First-principles data

Within BEEF-vdW, Zr replacing Ti in TiNb2 (I4/mmm, #139) (1 in 9) is found to have a substitution energy of 0.12 eV.
Within PBEsol, C replacing N (site 1 of 4) in ordered Sc0.125In0.875N (C2/m, #12) (1 in 16) is found to have a substitution energy of 3.24 eV.
Se replacing Te in ordered W0.75Mo0.25S1.75Te0.25 (P3m1, #156) (1 in 4) was studied in r2SCAN+rVV10, where its substitution energy equals -1.27 eV.
Lu replacing Y in Y2Pt9Sb (P4/mmm, #123) (1 in 4) was studied in r2SCAN+SOC, where its substitution energy equals -0.29 eV.